formula  space group  method  result
WCoBe2  P4mm, #99  r²SCAN  volume 10.4 Å3/atom
Sr3Lu4O9  C2/m, #12  HSE  net magnetization 0.00 Bohr magnetons per atom
Rb3K5Be8O12  Pm  r2SCAN+rVV10  net magnetization 0.00 Bohr magnetons per atom
Cs2OsO4F2  R3, #146  HSE06, on r2SCAN's cells  HSE06 gap pressure coefficient ∂Eg/∂p -119.8 meV per GPa
LaOSe  P21/c, #14  G0W0 from r2SCAN (with r2SCAN's spin-orbit coupling added)  theoretical spin-orbit-corrected G0W0 minimum direct gap 2.47 eV; theoretical ΔEg (direct minus fundamental, SOC-corrected G0W0) 0.74 eV
CsTc2Br9  P-6m2, #187  r2SCAN+rVV10  volume 35.9 Å3/atom
LuCuGeSe4  Imma, #74  r2SCAN+rVV10  incompressibility 69 GPa
LaB2O4Cl  C2, #5  r²SCAN  D_calc 3.98 g cm⁻³; decomposition energy (negative if stable) -5 meV per atom; cohesion energy 6.58 eV per atom